Simulation summary

crystal  system  functional  remark  result
amorphous GaZnO_x (Ga/Zn = 1/5)  O atom (bonded to 4 Zn; 3.20 Å from the defect) at interstitial H (charge -1; as H on metal; nearest metals Zn at 1.6 Å, Zn at 1.7 Å, Zn at 2.2 Å, Zn at 2.8 Å and Zn at 3.2 Å)  HSE06 on r2SCAN geometries  such values missed their lab check; a learned potential made the glass; usually not the lowest form at this charge; includes a lasting rearrangement of the glass  oxygen-17 quadrupolar coupling C_Q 1.53 MHz
Ni(CH2CCH2)Cp adsorbed on Ni-terminated δ-Ni2Si(100) (axes b < a < c)  -  optB88-vdW//rev-vdW-DF2  the same calculation in rev-vdW-DF2 missed its lab check  formation energy relative to Ni(s), CH4(g) and H2(g) 7.43 eV
clean bixbyite In2O3(111)  reaction In(acac)* + Hacac(g) → In(acac)2* + H* (on O) at a top In atom (originally bonded to 5 O), simulation cell with a 1.78 nm² cross-section parallel to the surface  rev-vdW-DF2//r2SCAN+rVV10  not checked against measurements; a state may be metastable  reaction energy ΔE for taking up the ligand -0.68 eV
amorphous Si2N2O functionalized with NH2 at 1.7/nm², OH at 3.4/nm² and NH at 3.4/nm²  reaction O-H* + HfCp(NMe2)3 → O-Hf(NMe2)3* + CpH (HfCp(NMe2)3 = (cyclopentadienyl)tris(dimethylamido)hafnium), A = 1.18 nm², P = 10 Pa  transition-state theory on rev-vdW-DF2//r2SCAN+rVV10  this method missed its lab check on sticking probabilities; its edge-sharing tetrahedra may be unusually reactive; one patch of a glass that a learned potential made; the slab has a lower form; with estimated vibrations  log10 of the net rate per site in s⁻¹ at 150 °C, ignoring competing reactions -4.4; log10 of the net rate per site in s⁻¹ at 250 °C, ignoring competing reactions -4.2; log10 of the net rate per site in s⁻¹ at 350 °C, ignoring competing reactions -4.0; log10 of the net rate per site in s⁻¹ at 450 °C, ignoring competing reactions -3.8
pair of neutral Na and Ti atoms in vacuum  putative electronic ground state  scalar-relativistic r2SCAN  -  gap from the lowest to the next electron configuration found with the atoms 1.8 Å apart 0.62 eV; gap from the lowest to the next electron configuration found with the atoms 2 Å apart 0.40 eV; gap from the lowest to the next electron configuration found with the atoms 2.2 Å apart 0.23 eV; gap from the lowest to the next electron configuration found with the atoms 2.4 Å apart 0.13 eV; gap from the lowest to the next electron configuration found with the atoms 2.6 Å apart 0.06 eV
SiO2/Si0.5Ge0.5(001) with the substrate at its relaxed lattice constant  mean line of the regular Si atoms inside the amorphous SiO2 in a stack  r2SCAN ΔSCF on HSE06 geometries  one small model of the interface; the alloy is an ordered stand-in; includes this model's interface dipole  EB(Si 2p) vs. Si0.5Ge0.5 VBM, calibrated on one measured line 103.97 eV
lanthanum-doped wurtzite AlN (8.33% of cation sites)  (0001) thin film under 0% biaxial strain, one quasirandom Al44La4N48 supercell  r2SCAN+rVV10  -  average Born effective charge of Al perpendicular to the c axis 2.57 e; average Born effective charge of Al along the c axis 2.72 e; average Born effective charge of La perpendicular to the c axis 3.83 e; average Born effective charge of La along the c axis 3.86 e; average Born effective charge of N perpendicular to the c axis -2.68 e; average Born effective charge of N along the c axis -2.81 e
InGaZnO4 (amorphous)  O atom (bonded to 1 In, 1 Ga and 1 Zn; to 1 In, 1 Ga and 2 Zn without the defect; 1.74 Å from the defect) at an O vacancy (charge +2; the missing O was bonded to 2 Ga and 1 Zn; nearest metals Zn at 1.8 Å, Ga at 2.2 Å, Ga at 2.3 Å, Zn at 2.9 Å and Zn at 3.4 Å)  DFT (r2SCAN)  such values missed their lab check; a learned potential made the glass  oxygen-17 quadrupolar coupling C_Q 4.69 MHz; electric-field-gradient (EFG) asymmetry η 0.07